Simulation summary

Crystal  Space group  System  Functional  Result
AlCo₃Si₅  Imm2, no. 44  -  r²SCAN  volume 12.9 Å³/atom
Co₂VTiSb₂  I4̄2d, no. 122  -  r²SCAN  density 7.70 g/cm³; energy above competing phases 36 meV/atom; cohesive energy 4.39 eV/atom; states at Fermi level 0.26 per eV per atom
Cs₈Te  I4/m, no. 87  -  r²SCAN  volume 101.9 Å³/atom
cubic perovskite KTO  -  -  r2SCAN with the gap of HSE06, with independent particles  film's extinction coefficient k at 193 nm 1.12; film's refractive index n at 193 nm 2.24
AlZnNi₃Ge₅  Immm, no. 71  (211) face, no spin  r²SCAN  work function 4.55 eV
Al₆Ge₄O₁₅  R3, no. 146  -  r²SCAN  energy of formation -2.62 eV/atom
potassium bismuthate  Cmcm, no. 63  temperature: 300  HSE06  lattice thermal conductivity along c at 300 K by the Boltzmann equation in HSE06 9.76 W/(m K)
SnZnRu₄Ta₂  Fd3̄m, no. 227  (110) face  r²SCAN  surface energy 2.49 J/m2
PdNdSb₂  P4/nmm, no. 129  -  r²SCAN  spin polarisation of the current, negative for the minority spin 0.00 %; lowest plasma frequency of any direction 2.32 eV; highest plasma frequency of any direction 4.40 eV; resistivity times mean free path 18.3 10⁻¹⁶ Ω m²; resistivity times mean free path, along the best axis 14.1 10⁻¹⁶ Ω m²; resistivity times mean free path, along the worst axis 44.4 10⁻¹⁶ Ω m²
BeCo₃Si₄  Immm, no. 71  -  r²SCAN  bulk modulus 200 GPa
LiTi4C3ON  R3m  (0001) surface  r²SCAN  surface energy 0.90 J/m2
Zr2HgZn2  P4/mbm  -  r²SCAN  net moment 0.00 μB/atom
calcium metaniobate  P3̄, no. 147  -  HSE06, on the structure from r2SCAN+U  electronic permittivity in HSE06 3.93
LaY2Pt3Sb3  P3m1  -  r²SCAN  bulk modulus 99 GPa
GaKTe₂  C2/c, no. 15  -  r2SCAN+rVV10  density 4.31 g/cm³; energy above competing phases 15 meV/atom; cohesive energy 3.06 eV/atom
SnBeAg₂Te₄  I4̄, no. 82  -  r²SCAN  net moment 0.00 μB/atom